DFT results

Crystal	Space group	Case	Method	Lowest optical phonon at the zone centre (negative if imaginary) [cm⁻¹]	Mean lattice thermal conductivity at 300 K [W/(m K)]	Lattice thermal conductivity across the c axis at 300 K [W/(m K)]	Lattice thermal conductivity along the c axis at 300 K [W/(m K)]	Mean lattice thermal conductivity at 300 K with a single isotope of each element [W/(m K)]
Al₃BN₂P₂	P4̄m2	at 4 GPa	DFT (PBEsol)	146.2	95.44	111.0	64.22	96.35